Computed values

## Fm3̄m ZrN(100) on a Fm3̄m Cs₂ZrCl₆(100) substrate
r2SCAN+rVV10 results
shortest distance across: 2.78 Å
interface dipole: 0.0280 eV

## Fd-3m C(111) on Fm-3m Tl2PtCl6(111)
r2SCAN+rVV10 results
shortest distance across: 1.80 Å

## Fm3̄m HoAs(100) on a F4̄3m HfPdSn(100) substrate
r2SCAN+rVV10 results
shortest distance across: 2.61 Å
interface dipole: -0.115 eV

## Fm3̄m Al(100) on an I4̄2d CuGaTe₂(103) substrate, coincidence cell 3
r2SCAN+rVV10 results
shortest distance across: 2.47 Å
interface dipole: -0.194 eV

## P6/mmm ZrB₂(101̄1) on a Cmcm CaSO₄(001) substrate
r2SCAN+rVV10 results
shortest distance across: 2.32 Å
interface dipole: 0.416 eV

## Fd3̄m Y₂Ti₂O₇(110) on a F4̄3m InAs(110) substrate
r2SCAN+rVV10 results
shortest distance across: 2.20 Å

## Pnma NiSi(111) on Fm-3m HfO2(111)
r2SCAN+rVV10 results
shortest distance across: 1.69 Å
interface dipole: 0.502 eV

## Pm3̄m Pd₃Sn(110) on a F4̄3m AlAs(110) substrate
r2SCAN+rVV10 results
shortest distance across: 2.43 Å
interface dipole: -0.677 eV

## Fm3̄m Ag(111) on a P3̄m1 Pd₃P₂S₈(0001) substrate
r2SCAN+rVV10 results
shortest distance across: 2.52 Å
interface dipole: -0.489 eV

## P63/m AcBr3(11-20) on P3221 SiO2(10-11), fit 2
r2SCAN+rVV10 results
shortest distance across: 2.21 Å

## Pm3̄m RuAl(110) on a R3̄m Sb₂Te₃(0001) substrate
r2SCAN+rVV10 results
shortest distance across: 2.61 Å
interface dipole: 0.315 eV

## Fm3̄m Al(110) on a P31c Si₃N₄(101̄0) substrate
r2SCAN+rVV10 results
shortest distance across: 1.82 Å
interface dipole: -0.155 eV

## Fm-3m NdTe(100) on P4/nmm BaHBr(001)
r2SCAN+rVV10 results
shortest distance across: 3.10 Å
interface dipole: 0.197 eV

## Pm-3n Mo3Si(110) on F-43m ZnS(110)
r2SCAN+rVV10 results
shortest distance across: 2.36 Å
interface dipole: -0.574 eV

## Fm3̄m ZrN(100) on a P2₁2₁2₁ BaSiO₃(001) substrate
r2SCAN+rVV10 results
shortest distance across: 2.31 Å
interface dipole: 2.16 eV

## Fm3̄m Pd(100) on an I4/mmm Ba₄As₂O(001) substrate
r2SCAN+rVV10 results
shortest distance across: 2.44 Å
interface dipole: 2.75 eV

## Fm3̄m NdN(100) on a F4̄3m InP(100) substrate
r2SCAN+rVV10 results
shortest distance across: 1.72 Å
interface dipole: -1.60 eV

## Fm3̄m KCl(110) on a Pn3̄m Cu₂O(110) substrate
r2SCAN+rVV10 results
shortest distance across: 2.15 Å
interface dipole: -1.67 eV

## Fm3̄m Pt(100) on a R3̄m B₆O(101̄1) substrate, coincidence cell 2
r2SCAN+rVV10 results
shortest distance across: 2.07 Å
interface dipole: -0.253 eV

## P63/mmc NbSe2(0001) on Pmn21 Ag3PSe4(110)
r2SCAN+rVV10 results
shortest distance across: 2.57 Å
interface dipole: 0.359 eV

## Cmcm ScGe₂(021) on an I4̄2d AgGaS₂(101) substrate
r2SCAN+rVV10 results
shortest distance across: 2.36 Å
interface dipole: -0.249 eV

## Fm3̄m Ag(110) on a P1̄ HfZrO₄(101) [baddeleyite (-101)] substrate
r2SCAN+rVV10 results
shortest distance across: 2.27 Å
interface dipole: 0.405 eV

## P63/mmc C(0001) on Ibam SiSe2(110)
r2SCAN+rVV10 results
shortest distance across: 3.39 Å
interface dipole: -0.0937 eV

## Fm-3m Au(110) on Fdd2 Ag2O3(010)
r2SCAN+rVV10 results
shortest distance across: 2.09 Å
interface dipole: -1.53 eV